Simulation summary

| Crystal | Symmetry | Functional | Remark | Formation enthalpy [eV/atom] |
|---|---|---|---|---|
| W2TaReS8 | #187 | r2SCAN+D3(BJ) | doubtful: it includes the strain energy of another functional's geometry | -0.91 |
| VNbO4 | P-421m | PBE | doubtful: it includes the strain energy of another functional's geometry | -2.49 |